1. Sr-site-substituted SrTiO3 in the perovskite structure (4 Ca per 8 f.u.), (110)-oriented film, -2% biaxial epitaxial strain, one SQS supercell, Pm symmetry, apc ≤ bpc: PBEsol on r2SCAN+rVV10 geometries (remark: this method missed its lab check; for one orientation of the dopants) optical dielectric constant ε_opt (E ∥ a) 6.08, optical dielectric constant along the b axis 5.68, ε^∞_cc 6.13
2. gaseous Si(OMe)2, name: dimethoxosilicon: ωB97M-V//ωB97X-D3(BJ) GS spin multiplicity 1
3. Σ13 (510)[001] symmetric tilt grain boundary in diamond-cubic C: r2SCAN (remark: not checked against measurements; a lower structure may exist) specific grain boundary energy 4.124 J/m^2, GB excess volume per unit area 0.25 Å
4. rutile-structured TiO2 with Ti-site Hf substitution (1 in 8 f.u.), pseudomorphic (110) film on MoO2, Cm symmetry, referred to the ideal rutile axes with a ≤ b: LDA (remark: not checked against measurements; for one orientation of the dopants; undoped rutile TiO2 comes out much too soft; includes local shifts around the defects) polar displacement parallel to a averaged over titanium sites 0.030 Å, mean polar off-centring of titanium along the b axis 0.030 Å, mean Ti polar displacement along the c axis 0.001 Å
5. bare Mo(110), surface Mo atom (bonded to H and 10 Mo, and to P of the adsorbate; level with the adsorbate-free surface's top heavy atom; one of 3 alike) beside reacted PH3 (split into P (on Mo) and 3 × H (on Mo)), coverage 0.89 per nm²: r2SCAN on r2SCAN+rVV10 geometries (remark: other products may be lower) ground-state QTAIM charge of Mo 0.28 e, Bader charge on core-ionised Mo, counting the hole's positive charge -0.20 e, spread of initial-state Mo 3d5/2 binding-energy shifts over like sites (maximum minus minimum) 0.06 eV
6. clean (111) facet of Cu, RuO4 adsorbed on a full inhibitor layer of iodoethane (bound by EtI → C2H5* + I*; 2.7 per nm²), less one molecule per cell,, in-plane cell area 1.48 nm², pressure of the gas 10 Pa: transition-state theory on optB88-vdW//r2SCAN+rVV10 (remark: not checked against measurements; with estimated vibrations) log10(equilibrium coverage) of the molecularly adsorbed species at 250 °C, as a fraction of sites and with reactions neglected 0.0
7. bare Ru(0001), reaction Ru(dmbd)(CO)3 → C9H9O3Ru* + H* (by C-H scission; Ru(dmbd)(CO)3 = tricarbonyl(2,3-dimethylbutadiene)ruthenium) at a full inhibitor layer of butylphosphonic acid (bound by BuPO3H2 → PC4H10O3* + ½ H2; 5.7 per nm²), less one molecule per cell,, 1.57 nm² cell, gas at 10 Pa: transition-state theory on rev-vdW-DF2//r2SCAN+rVV10 (remark: not checked against measurements; from a constrained structure, not a true saddle; the final products' energy is unknown; the reference layer relaxed to a lower form; with estimated vibrations) log10 of the site-normalised net rate (s⁻¹) at 150 °C, parallel reactions not considered -46.6, log10 of the site-normalised net rate (s⁻¹) at 250 °C, parallel reactions not considered -38.2, log10 of the site-normalised net rate (s⁻¹) at 350 °C, parallel reactions not considered -32.5
8. CH2CH adsorbate on γ-phase TiAl(110) with Al termination: rev-vdW-DF2 d(C_ads–Ti_surf), shortest 2.17 Å, d(C_ads–Al_surf), shortest 2.07 Å, d(H_ads–Ti_surf), shortest 1.88 Å, longest C-H bond length in the adsorbate 1.16 Å, C–C bond length in the adsorbate 1.49 Å
9. the gas-phase reaction [InMe2F]2 → 2 InMe2F: ωB97M(2)//PBE0-D3(BJ) 298 K dissociation enthalpy 192.8 kJ mol⁻¹
10. the gas-phase dissociative electron attachment e⁻ + Ge(OH)(OtBu) → Ge(OH) + OtBu⁻: PBE0-D3(BJ)//ωB97X-D3(BJ) (remark: not checked against measurements) thermochemical threshold Eth(0 K) 2.21 eV
11. two-atom system of uncharged Nb and Sn in free space, tin projectile, niobium target at rest, energies in the laboratory system, classical scattering by the repulsive branch of the lowest state identified: scalar-relativistic r2SCAN (remark: not checked against measurements) stopping cross section due to elastic nuclear collisions at 228 eV 600 eV Å², stopping cross section due to elastic nuclear collisions at 683 eV 1130 eV Å², stopping cross section due to elastic nuclear collisions at 2278 eV 2090 eV Å², stopping cross section due to elastic nuclear collisions at 6833 eV 3390 eV Å²
12. monoclinic HfO2, space group P21/c, doped with erbium (12.5% of cation sites) and containing 3.12% compensating oxygen vacancies, no applied stress, one SQS realization with cell contents Hf28Er4O62: r2SCAN+rVV10 mass per unit volume 9.902 g/cc, effective infrared-active mode frequency 336 1/cm
13. two-atom system of uncharged Be and Zn in free space, energetically most favorable electronic state identified: scalar-relativistic r2SCAN highest occupied orbital eigenvalue εH at 0.8 Å -5.05 eV, highest occupied orbital eigenvalue εH at 0.9 Å -4.88 eV, highest occupied orbital eigenvalue εH at 1 Å -4.72 eV, highest occupied orbital eigenvalue εH at 1.1 Å -4.79 eV, highest occupied orbital eigenvalue εH at 1.2 Å -4.72 eV, highest occupied orbital eigenvalue εH at 1.3 Å -4.53 eV
14. indium gallium zinc oxide (space group P2/m, monoclinic), vanadium replacing Ga, Ga/Zn row ordering, q = +1, S = 1/2, near-Cs symmetry: HSE06 integrated spin density summed over all Ga sites 0.00 electrons, integrated spin density summed over all In sites 0.01 electrons, integrated spin density summed over all O sites 0.02 electrons, integrated spin density summed over all V sites 0.97 electrons, integrated spin density summed over all Zn sites 0.00 electrons
15. gaseous GaMe2(tBu), name: (tert-butyl)dimethylgallium: B2GP-PLYP-D3(BJ)//ωB97X-D3(BJ) (remark: not checked against measurements; the ion is at best metastable) adiabatic EA 0.01 eV, anion VDE 0.75 eV
16. gaseous ZrMeCl3, name: trichloro(methyl)zirconium: binary-encounter-Bethe (BEB) theory on Hartree-Fock orbitals with an ωB97M-V threshold (remark: not checked against measurements; Hartree-Fock's electronic state may differ from DFT's) peak total electron-impact ionisation cross-section 15.5 Å², electron ionization (EI) cross-section peak energy 73 eV
17. diamond-cubic Ge (space group Fd-3m), N on Ge's site next to interstitial O, at the measured lattice, charge -1, atom: N with 3 Ge at 1.90 to 1.95 Å, part of the defect: r2SCAN ΔSCF (remark: such values missed their lab check; one k-point can split like atoms by about 0.3 eV) N 1s XPS chemical shift vs. N on the Ge site (q = -1) -0.09 eV, initial-state contribution to the N 1s core-level shift relative to substitutional N on the Ge site in charge state -1 -0.20 eV, N 1s XPS shift due to final-state effects (referenced to nitrogen substituting for germanium in the -1 charge state) 0.11 eV
18. the gas-phase dissociative ionization e⁻ + MoO2(Me-amd)2 → MoO2(Me-amd)⁺ + Me-amd + 2 e⁻, Me-amd: N,N'-dimethylacetamidinato: ωB97M-V//ωB97X-D3(BJ) (remark: not checked against measurements) thermochemical threshold Eth(0 K) 10.14 eV
19. reaction CCO* → CO* + C* on Ir(111) precovered with 3.9 CO per nm², lateral cell area: 1.03 nm²: r2SCAN+rVV10//rev-vdW-DF2 (remark: not checked against measurements) ΔE_rxn (species adsorbed separately) -0.73 eV
20. SiF2CH3(a) → CH3(a) + SiF2(a) on the Si-terminated (111) surface of TiSi2 with the C54 structure: RPBE//rev-vdW-DF2 (remark: not checked against measurements) ΔE_rxn (species adsorbed separately) 0.39 eV
21. gas-phase protolysis IrCp(CO)2 + HCl → IrCl(CO)2 + CpH: PW6B95-D3(BJ)//ωB97X-D3(BJ) (remark: the same calculation in ωB97M-V missed its lab check on activation energies; a lower saddle may exist) activation enthalpy at 298 K relative to the separated reactants on the singlet surface 130.6 kJ mol⁻¹
22. gas-phase ion-pair formation e⁻ + NbEtF4 → NbF4⁻ + C2H5⁺ + e⁻: PBE0-D3(BJ)//ωB97X-D3(BJ) (remark: not checked against measurements) thermochemical threshold Eth(0 K) 8.94 eV
23. TiN (space group Fm-3m), under a constant hydrostatic pressure of 4 GPa, in shear on (110) along [1-10], other stresses relaxed, stress and strain counted from the hydrostatic state: r2SCAN ε⊥ (normal to the slip plane) at shear strain γ = 1.4% 0.0 %, ε⊥ (normal to the slip plane) at shear strain γ = 3.5% 0.2 %, ε⊥ (normal to the slip plane) at shear strain γ = 7% 0.7 %, ε⊥ (normal to the slip plane) at shear strain γ = 10.5% 1.5 %
24. CH3N(CH3)CH2C(CH3)O* ⟶ CH3N(CH3)CH2C(CH2)O* + H* at the Ni-terminated (100) facet of δ-phase Ni2Si (lattice constants b < a < c): optB88-vdW//rev-vdW-DF2 (remark: the same calculation in rev-vdW-DF2 missed its lab check) Ea from the adsorbed reactant 0.53 eV, transition-state energy relative to the gas-phase reactant -1.52 eV